Crystal, System, Method, Remark, Result
a-HfO₂ slab with 6.7 surface OH per nm², "reaction Hf(NMe2)4 → HfC8H24N4(H)* (in which the surface's O-H bond parts, with what it took from the surface in brackets; Hf(NMe2)4 = tetrakis(dimethylamido)hafnium) at a full inhibitor layer of chlorotrimethylsilane (bound by SiMe3Cl + H* → SiC3H9* + HCl; 2.5 per nm²), lateral cell area: 1.19 nm²", optB88-vdW//r2SCAN+rVV10, not checked against measurements; one patch of a glass that a learned potential made, "transition-state energy relative to the separated reactants -0.74 eV; activation barrier from the adsorbed state 0.45 eV; transition-state energy difference between the inhibited and uninhibited surfaces (inhibited − uninhibited, each at its best site) 1.53 eV"
amorphous SiO2 with 4.1 OH per nm², "reaction pyrrole → NC4H4* + H* (by N-H scission, opening one of the surface's Si-O bonds), 1.45 nm² cell", rev-vdW-DF2//r2SCAN+rVV10, r2SCAN+rVV10 missed its lab check on barriers; one patch of a glass that a learned potential made; the slab has a lower form, transition-state energy relative to the separated reactants 1.27 eV